Relaxed structures from a DFT study of ClF3 adsorbed on fluorinated bixbyite Y2O3(111), with 3.1 bridging F per nm²

They can include metastable forms and reference structures, such as a clean host or a free molecule. Learned potentials proposed many of the starting structures, and made any amorphous part.

A slab (ClF15O66Y48), relaxed in r2SCAN+rVV10 with the first 43 atoms held:
130
Lattice="14.9658 0 0 -7.4829 12.9608 0 0 0 30" pbc="T T F"
F 4.047 0.017 5.001
F 12.923 3.493 5
F 5.474 9.456 5.006
F 0.049 6.609 5.212
F -1.782 9.61 5.212
F 1.732 9.696 5.212
O 3.622 6.319 5.573
O -3.82 6.661 5.574
O 0.197 12.935 5.573
O 10.936 0.109 5.799
O 9.258 3.16 5.781
O 2.113 3.43 5.799
O 5.593 3.358 5.781
O 7.597 6.435 5.781
O 9.4 9.412 5.8
Y -1.974 5.538 6.064
Y 3.67 8.479 6.064
Y -1.698 11.896 6.064
Y 3.773 2.04 6.223
Y 7.346 2.067 6.154
Y 11.31 2.242 6.223
Y 9.499 5.325 6.154
Y 5.602 5.561 6.154
Y 7.366 8.671 6.223
Y 0 8.637 6.348
Y 1.764 5.469 6.401
Y -3.626 8.694 6.401
Y 1.86 11.75 6.401
Y 0.272 2.369 6.498
Y -5.563 11.536 6.499
Y 5.291 12.004 6.497
O 1.866 0.789 6.745
O 13.347 1.215 6.743
O 7.237 10.947 6.746
O 5.519 0.789 7.097
O 11.52 4.381 7.097
O -0.263 4.499 7.071
O 5.409 7.783 7.095
O 3.713 10.479 7.072
O -3.451 10.934 7.072
O -1.658 7.551 7.281
O 1.77 7.746 7.28
O -0.112 10.617 7.281
O 7.593 2.305 8.319
O 5.7 5.222 8.307
O 9.163 5.388 8.305
O 11.023 1.937 8.474
O 3.658 2.433 8.468
O 7.765 8.578 8.455
O 2.037 5.153 8.614
O -4.041 8.611 8.614
O 1.992 12.154 8.622
O 0.248 2.142 8.713
O -5.75 11.672 8.714
O 5.506 12.1 8.708
Y 2.117 0.935 9.094
Y 13.094 1.357 9.091
Y 7.237 10.655 9.089
Y 5.639 1.337 9.204
Y 10.982 4.194 9.185
Y 5.828 7.407 9.188
Y -0.001 4.326 9.287
Y -3.741 10.793 9.293
Y 3.738 10.793 9.281
Y 7.48 4.314 9.366
Y 9.133 1.204 9.512
Y 3.962 4.436 9.461
Y 1.859 7.303 9.507
Y 9.333 7.3 9.461
Y -2.113 7.684 9.51
Y 0.22 10.932 9.505
O -0.236 6.483 9.881
O 1.973 9.531 9.874
O -1.761 9.905 9.885
O 4.029 0.018 9.991
O 12.933 3.475 9.979
O 5.493 9.454 9.981
O 7.209 0.045 10.207
O 11.304 6.199 10.172
O 3.911 6.705 10.152
O 5.797 3.227 10.421
O 9.278 3.381 10.421
O 7.4 6.334 10.369
O 13.181 0.87 11.327
O 1.632 1.103 11.319
O 7.615 10.986 11.321
O 0.258 4.123 11.495
O -4.055 10.671 11.501
O 3.824 11.161 11.455
O 3.403 4.292 11.565
O 9.462 7.849 11.56
O 9.498 0.843 11.656
O 1.61 7.491 11.823
O -1.846 7.801 11.828
O 0.174 10.605 11.834
Y -0.216 6.247 12.125
Y 2.203 9.679 12.124
Y -2.003 10 12.13
Y -1.748 3.159 12.18
Y 5.637 9.865 12.183
Y -3.861 12.914 12.198
Y 7.481 12.957 12.252
Y 3.602 6.478 12.382
Y -3.741 6.594 12.394
Y 7.63 6.593 12.523
Y 9.183 9.73 12.545
Y 0.138 12.734 12.472
Y 11.321 0.12 12.558
Y 1.912 3.087 12.55
Y 9.434 3.08 12.558
Y 5.312 3.457 12.551
O -2.088 5.193 12.8
O 5.647 5.621 12.775
O 4.013 8.591 12.796
O -1.943 12.143 12.821
O 9.393 5.268 12.891
O 3.761 1.986 13.033
O 7.284 2.242 12.97
O 11.377 2.308 13.04
O 7.295 8.693 13.048
F -0.064 2.031 13.394
F 2.153 11.661 13.435
F 5.753 11.896 13.399
F -5.694 11.999 13.388
F 1.806 5.241 13.514
F -3.875 8.75 13.52
F 8.271 0.547 14.612
Cl 7.157 2.078 14.815
F 6.058 3.567 14.813
F 7.059 1.922 16.595

A slab (ClF15O66Y48), relaxed in r2SCAN+rVV10 with the first 43 atoms held:
130
Lattice="14.9658 0 0 -7.4829 12.9608 0 0 0 30" pbc="T T F"
F 4.047 0.017 5.001
F 12.923 3.493 5
F 5.474 9.456 5.006
F 0.049 6.609 5.212
F -1.782 9.61 5.212
F 1.732 9.696 5.212
O 3.622 6.319 5.573
O -3.82 6.661 5.574
O 0.197 12.935 5.573
O 10.936 0.109 5.799
O 9.258 3.16 5.781
O 2.113 3.43 5.799
O 5.593 3.358 5.781
O 7.597 6.435 5.781
O 9.4 9.412 5.8
Y -1.974 5.538 6.064
Y 3.67 8.479 6.064
Y -1.698 11.896 6.064
Y 3.773 2.04 6.223
Y 7.346 2.067 6.154
Y 11.31 2.242 6.223
Y 9.499 5.325 6.154
Y 5.602 5.561 6.154
Y 7.366 8.671 6.223
Y 0 8.637 6.348
Y 1.764 5.469 6.401
Y -3.626 8.694 6.401
Y 1.86 11.75 6.401
Y 0.272 2.369 6.498
Y -5.563 11.536 6.499
Y 5.291 12.004 6.497
O 1.866 0.789 6.745
O 13.347 1.215 6.743
O 7.237 10.947 6.746
O 5.519 0.789 7.097
O 11.52 4.381 7.097
O -0.263 4.499 7.071
O 5.409 7.783 7.095
O 3.713 10.479 7.072
O -3.451 10.934 7.072
O -1.658 7.551 7.281
O 1.77 7.746 7.28
O -0.112 10.617 7.281
O 7.578 2.319 8.301
O 5.691 5.236 8.306
O 9.162 5.406 8.3
O 11.027 1.944 8.453
O 3.654 2.433 8.459
O 7.756 8.586 8.462
O 2.045 5.156 8.618
O -4.035 8.612 8.616
O 1.999 12.143 8.62
O 0.25 2.14 8.71
O -5.753 11.667 8.718
O 5.496 12.097 8.716
Y 2.124 0.936 9.081
Y 13.092 1.37 9.082
Y 7.233 10.655 9.088
Y 5.631 1.339 9.186
Y 10.979 4.207 9.184
Y 5.816 7.413 9.203
Y -0.001 4.325 9.288
Y -3.739 10.786 9.294
Y 3.737 10.801 9.304
Y 7.476 4.321 9.352
Y 9.142 1.224 9.459
Y 3.971 4.431 9.473
Y 1.887 7.284 9.523
Y 9.333 7.307 9.461
Y -2.098 7.683 9.52
Y 0.222 10.943 9.501
O -0.211 6.487 9.9
O 1.972 9.524 9.897
O -1.75 9.909 9.888
O 4.032 0.007 9.981
O 12.925 3.484 9.968
O 5.484 9.469 10.025
O 7.203 0.055 10.171
O 11.312 6.209 10.172
O 3.929 6.686 10.203
O 5.78 3.222 10.382
O 9.268 3.393 10.376
O 7.39 6.338 10.366
O 13.182 0.889 11.295
O 1.666 1.112 11.3
O 7.601 10.989 11.333
O 9.553 0.836 11.549
O 0.249 4.083 11.473
O -4.047 10.652 11.507
O 3.772 11.094 11.545
O 3.419 4.244 11.577
O 9.463 7.849 11.557
O -1.826 7.808 11.842
O 0.2 10.634 11.83
O 1.662 7.483 11.863
Y -0.198 6.213 12.144
Y 2.122 9.672 12.112
Y -1.973 10.011 12.126
Y 0.015 0.036 12.219
Y -1.771 3.156 12.174
Y 5.706 9.968 12.223
Y -3.859 12.897 12.19
Y -3.74 6.59 12.397
Y 0.101 12.908 12.4
Y 1.924 3.05 12.541
Y 9.357 3.065 12.527
Y 5.463 3.293 12.536
Y 3.582 6.28 12.475
Y 7.622 6.566 12.518
Y 11.309 0.153 12.556
Y 9.197 9.712 12.557
O -2.079 5.194 12.795
O 5.709 5.462 12.833
O -1.934 12.152 12.801
O 7.361 2.173 12.886
O 9.39 5.275 12.872
O 4.065 8.525 12.923
O 3.794 1.954 13.05
O 11.349 2.304 13.046
O 7.278 8.682 13.024
F 5.804 12.042 13.342
F -0.064 2.025 13.381
F -5.695 12.005 13.367
F 1.663 5.156 13.451
F -3.901 8.726 13.543
F 1.999 11.971 13.522
F 4.962 10.118 14.624
F 3.483 6.693 14.719
Cl 4.262 8.473 14.773
F 4.476 8.527 16.543

A slab (ClF15O66Y48), relaxed in r2SCAN+rVV10 with the first 43 atoms held:
130
Lattice="14.9658 0 0 -7.4829 12.9608 0 0 0 30" pbc="T T F"
F 4.047 0.017 5.001
F 12.923 3.493 5
F 5.474 9.456 5.006
F 0.049 6.609 5.212
F -1.782 9.61 5.212
F 1.732 9.696 5.212
O 3.622 6.319 5.573
O -3.82 6.661 5.574
O 0.197 12.935 5.573
O 10.936 0.109 5.799
O 9.258 3.16 5.781
O 2.113 3.43 5.799
O 5.593 3.358 5.781
O 7.597 6.435 5.781
O 9.4 9.412 5.8
Y -1.974 5.538 6.064
Y 3.67 8.479 6.064
Y -1.698 11.896 6.064
Y 3.773 2.04 6.223
Y 7.346 2.067 6.154
Y 11.31 2.242 6.223
Y 9.499 5.325 6.154
Y 5.602 5.561 6.154
Y 7.366 8.671 6.223
Y 0 8.637 6.348
Y 1.764 5.469 6.401
Y -3.626 8.694 6.401
Y 1.86 11.75 6.401
Y 0.272 2.369 6.498
Y -5.563 11.536 6.499
Y 5.291 12.004 6.497
O 1.866 0.789 6.745
O 13.347 1.215 6.743
O 7.237 10.947 6.746
O 5.519 0.789 7.097
O 11.52 4.381 7.097
O -0.263 4.499 7.071
O 5.409 7.783 7.095
O 3.713 10.479 7.072
O -3.451 10.934 7.072
O -1.658 7.551 7.281
O 1.77 7.746 7.28
O -0.112 10.617 7.281
O 7.574 2.333 8.279
O 5.712 5.228 8.281
O 9.151 5.385 8.274
O 11.058 1.958 8.442
O 3.652 2.399 8.45
O 7.73 8.598 8.439
O 2.033 5.127 8.605
O -4.052 8.636 8.596
O 2.014 12.158 8.6
O 0.261 2.154 8.729
O -5.741 11.653 8.734
O 5.482 12.099 8.724
Y 2.118 0.918 9.112
Y 13.11 1.368 9.098
Y 7.224 10.662 9.107
Y 5.634 1.328 9.192
Y 11.003 4.23 9.198
Y 5.811 7.41 9.191
Y 7.484 4.32 9.345
Y 3.697 10.795 9.328
Y 9.158 1.25 9.414
Y 0.008 4.362 9.361
Y 3.982 4.404 9.423
Y 9.309 7.31 9.394
Y -3.71 10.755 9.367
Y 1.874 7.23 9.509
Y -2.143 7.698 9.518
Y 0.242 10.981 9.509
O -0.265 6.527 9.921
O 1.945 9.458 9.89
O -1.692 9.919 9.911
O -1.998 3.482 9.98
O 5.443 9.472 9.99
O -3.449 12.939 10.011
O 7.244 0.133 10.137
O 11.223 6.232 10.12
O 3.963 6.626 10.14
O 9.286 3.407 10.349
O 5.796 3.217 10.36
O 7.373 6.332 10.354
O 13.199 0.899 11.333
O 1.664 1.072 11.345
O 7.562 10.988 11.34
O 9.364 7.923 11.443
O 9.623 0.914 11.495
O 3.455 4.172 11.499
O 0.293 4.22 11.632
O -3.974 10.576 11.648
O 3.672 11.118 11.58
O 0.365 10.889 11.746
O 1.733 7.204 11.753
O -2.082 7.849 11.751
Y 2.053 9.454 12.131
Y -1.711 3.178 12.181
Y 5.552 9.887 12.181
Y -3.859 12.836 12.21
Y 14.964 0 12.275
Y -0.346 6.461 12.294
Y -1.706 10.01 12.283
Y 7.67 0.051 12.392
Y 3.678 6.308 12.399
Y 11.075 6.649 12.413
Y 9.394 3.103 12.503
Y 5.475 3.294 12.511
Y 7.601 6.585 12.508
Y 11.308 0.163 12.58
Y 1.971 3.088 12.602
O -2.235 5.218 12.573
Y 9.141 9.706 12.61
O 9.328 5.276 12.818
O 3.98 8.496 12.77
O -1.855 12.213 12.761
O 7.398 2.257 12.861
O 5.733 5.45 12.852
O 3.84 1.918 13.048
O 7.187 8.679 13.007
O 11.389 2.346 13.053
F 0.139 8.726 13.051
F -0.038 2.021 13.404
F 5.727 11.909 13.397
F -5.719 11.978 13.405
F 1.998 12.473 13.736
F 2.388 4.979 13.755
F 10.197 8.202 13.852
F -2.327 9.314 14.395
F -0.596 5.989 14.739
Cl -1.58 7.55 14.763

A slab (ClF15O66Y48), relaxed in r2SCAN+rVV10 with the first 43 atoms held:
130
Lattice="14.9658 0 0 -7.4829 12.9608 0 0 0 30" pbc="T T F"
F 4.047 0.017 5.001
F 12.923 3.493 5
F 5.474 9.456 5.006
F 0.049 6.609 5.212
F -1.782 9.61 5.212
F 1.732 9.696 5.212
O 3.622 6.319 5.573
O -3.82 6.661 5.574
O 0.197 12.935 5.573
O 10.936 0.109 5.799
O 9.258 3.16 5.781
O 2.113 3.43 5.799
O 5.593 3.358 5.781
O 7.597 6.435 5.781
O 9.4 9.412 5.8
Y -1.974 5.538 6.064
Y 3.67 8.479 6.064
Y -1.698 11.896 6.064
Y 3.773 2.04 6.223
Y 7.346 2.067 6.154
Y 11.31 2.242 6.223
Y 9.499 5.325 6.154
Y 5.602 5.561 6.154
Y 7.366 8.671 6.223
Y 0 8.637 6.348
Y 1.764 5.469 6.401
Y -3.626 8.694 6.401
Y 1.86 11.75 6.401
Y 0.272 2.369 6.498
Y -5.563 11.536 6.499
Y 5.291 12.004 6.497
O 1.866 0.789 6.745
O 13.347 1.215 6.743
O 7.237 10.947 6.746
O 5.519 0.789 7.097
O 11.52 4.381 7.097
O -0.263 4.499 7.071
O 5.409 7.783 7.095
O 3.713 10.479 7.072
O -3.451 10.934 7.072
O -1.658 7.551 7.281
O 1.77 7.746 7.28
O -0.112 10.617 7.281
O 7.577 2.308 8.301
O 5.733 5.22 8.299
O 9.171 5.389 8.293
O 11.038 1.938 8.451
O 3.656 2.465 8.484
O 7.797 8.593 8.453
O 1.998 5.137 8.64
O -4.039 8.618 8.618
O 2.008 12.129 8.623
O 0.242 2.128 8.721
O -5.745 11.67 8.723
O 5.476 12.082 8.723
Y 2.127 0.939 9.091
Y 13.088 1.346 9.098
Y 7.244 10.67 9.072
Y 5.624 1.357 9.193
Y 10.99 4.195 9.187
Y 5.954 7.414 9.16
Y -0.009 4.298 9.318
Y -3.725 10.78 9.322
Y 3.71 10.75 9.295
Y 9.147 1.214 9.449
Y 7.494 4.301 9.353
Y 3.987 4.489 9.507
Y 1.7 7.286 9.466
Y 9.359 7.28 9.471
Y -2.147 7.697 9.529
Y 0.203 10.963 9.508
O 3.832 6.88 9.675
O -0.311 6.459 9.914
O 1.909 9.494 9.892
O -1.737 9.907 9.905
O 4.029 0.003 9.987
O 12.928 3.45 10.007
O 5.506 9.465 9.977
O 7.204 0.079 10.17
O 11.286 6.192 10.18
O 5.774 3.244 10.406
O 9.289 3.375 10.378
O 7.477 6.284 10.383
O 4.685 6.546 10.83
O 13.178 0.836 11.326
O 1.632 1.061 11.313
O 7.579 10.957 11.334
O 9.571 0.824 11.528
O 0.254 4.138 11.551
O 3.375 4.304 11.61
O 9.437 7.835 11.558
O -4.03 10.614 11.558
O 3.726 10.999 11.576
O 1.762 7.313 11.763
O -1.895 7.797 11.818
O 0.251 10.663 11.815
Y 2.076 9.564 12.105
Y 5.704 9.89 12.119
Y -1.77 3.145 12.211
Y -0.286 6.269 12.16
Y -1.897 10.009 12.22
Y -3.86 12.862 12.191
Y 7.478 12.947 12.258
Y -3.789 6.585 12.425
Y 0.118 12.919 12.409
Y 1.93 3.021 12.548
Y 9.371 3.052 12.529
Y 7.58 6.527 12.528
Y 11.289 0.118 12.554
Y 5.46 3.285 12.56
Y 9.193 9.672 12.58
O -2.111 5.186 12.811
Y 3.529 6.224 12.775
O -1.917 12.18 12.776
O 7.371 2.186 12.888
O 9.352 5.256 12.893
F 4.069 8.522 12.879
O 3.805 1.937 13.024
O 7.231 8.646 13.028
O 11.356 2.27 13.068
O 5.651 5.435 13.087
F -0.074 1.99 13.399
F 5.752 11.854 13.379
F -5.713 11.97 13.393
F -4.076 8.588 13.644
F 2.001 12.119 13.609
F 1.936 4.925 13.767
F -0.991 9.296 14.26
Cl 0.632 8.373 14.432
F 2.266 7.515 14.557

A slab (F12O66Y48), relaxed in r2SCAN+rVV10 with the first 43 atoms held:
126
Lattice="14.9658 0 0 -7.4829 12.9608 0 0 0 26" pbc="T T F"
F 4.047 0.017 5.001
F 12.923 3.493 5
F 5.474 9.456 5.006
F 0.049 6.609 5.212
F -1.782 9.61 5.212
F 1.732 9.696 5.212
O 3.622 6.319 5.573
O -3.82 6.661 5.574
O 0.197 12.935 5.573
O 10.936 0.109 5.799
O 9.258 3.16 5.781
O 2.113 3.43 5.799
O 5.593 3.358 5.781
O 7.597 6.435 5.781
O 9.4 9.412 5.8
Y -1.974 5.538 6.064
Y 3.67 8.479 6.064
Y -1.698 11.896 6.064
Y 3.773 2.04 6.223
Y 7.346 2.067 6.154
Y 11.31 2.242 6.223
Y 9.499 5.325 6.154
Y 5.602 5.561 6.154
Y 7.366 8.671 6.223
Y 0 8.637 6.348
Y 1.764 5.469 6.401
Y -3.626 8.694 6.401
Y 1.86 11.75 6.401
Y 0.272 2.369 6.498
Y -5.563 11.536 6.499
Y 5.291 12.004 6.497
O 1.866 0.789 6.745
O 13.347 1.215 6.743
O 7.237 10.947 6.746
O 5.519 0.789 7.097
O 11.52 4.381 7.097
O -0.263 4.499 7.071
O 5.409 7.783 7.095
O 3.713 10.479 7.072
O -3.451 10.934 7.072
O -1.658 7.551 7.281
O 1.77 7.746 7.28
O -0.112 10.617 7.281
O 7.582 2.308 8.303
O 5.743 5.219 8.295
O 9.182 5.4 8.3
O 11.035 1.94 8.452
O 3.658 2.461 8.473
O 7.806 8.596 8.459
O 1.998 5.139 8.635
O -4.027 8.615 8.62
O 2.001 12.127 8.626
O 0.24 2.127 8.718
O -5.749 11.678 8.719
O 5.475 12.081 8.723
Y 2.124 0.946 9.094
Y 13.084 1.343 9.098
Y 7.239 10.672 9.091
Y 5.628 1.354 9.188
Y 10.991 4.194 9.187
Y 5.963 7.424 9.16
Y -0.005 4.292 9.307
Y 3.716 10.746 9.303
Y -3.74 10.794 9.297
Y 7.497 4.307 9.356
Y 9.148 1.21 9.454
Y 3.989 4.474 9.492
Y 1.711 7.296 9.471
Y 9.369 7.287 9.485
Y -2.129 7.692 9.525
Y 0.205 10.958 9.509
O 3.834 6.858 9.665
O -0.291 6.455 9.918
O 1.897 9.498 9.884
O -1.755 9.909 9.905
O 4.028 0.015 9.987
O 12.927 3.452 10.003
O 5.51 9.464 9.998
O 7.196 0.065 10.176
O 11.313 6.198 10.192
O 5.779 3.236 10.398
O 9.291 3.378 10.382
O 7.494 6.296 10.39
O 4.712 6.487 10.788
O 13.175 0.845 11.327
O 1.633 1.075 11.322
O 7.597 10.96 11.337
O 9.557 0.824 11.534
O 0.251 4.112 11.533
O -4.054 10.65 11.511
O 3.371 4.284 11.594
O 9.479 7.84 11.584
O 3.72 11.009 11.569
O 1.749 7.362 11.827
O -1.831 7.804 11.857
O 0.202 10.636 11.86
Y 2.078 9.581 12.116
Y -1.779 3.13 12.206
Y -0.239 6.218 12.158
Y 5.663 9.851 12.179
Y -1.982 10.014 12.15
Y -3.876 12.883 12.191
Y 7.467 12.942 12.259
Y -3.757 6.582 12.423
Y 0.101 12.911 12.416
Y 9.367 3.049 12.533
Y 7.595 6.539 12.539
Y 11.277 0.106 12.563
Y 1.923 3.034 12.552
Y 5.463 3.265 12.55
Y 9.186 9.704 12.56
Y 3.611 6.233 12.725
O -2.09 5.18 12.818
O -1.946 12.154 12.807
O 7.365 2.172 12.893
O 9.379 5.265 12.9
O 3.79 1.945 13.049
O 7.272 8.66 13.031
O 11.348 2.268 13.065
O 5.683 5.4 13.058
F -0.078 1.997 13.403
F 5.75 11.863 13.372
F -5.704 11.978 13.397
F -3.892 8.737 13.559
F 1.958 12.149 13.61
F 1.848 5.088 13.681
